Crystal & Space group & Case & Method & QTAIM atomic charge of Y in the ground state [e] \\
\hline
AlN & - & Y–Si defect pair (YAl–SiAl), charge +1, atom: Y with 5 N at 2.15 to 2.88 Å, part of the defect & DFT-r2SCAN & 1.96 \\
monoclinic ZrO$_{2}$ & - & Y–Ti defect pair (YZr–TiZr), charge -1, atom: Y with 7 O at 2.17 to 2.36 Å, part of the defect & DFT-r2SCAN & 2.23 \\
HfZrO4 & Pc & F on O's site next to Y on Hf's site, polar orthorhombic phase, Hf and Zr in alternate (001) planes, charge 0, on the O site with 2 Hf at 2.04 to 2.13 Å and 1 Zr at 2.17 Å, atom: Y with 1 F at 2.20 Å and 6 O at 2.20 to 2.33 Å, part of the defect & DFT-r2SCAN & 2.25 \\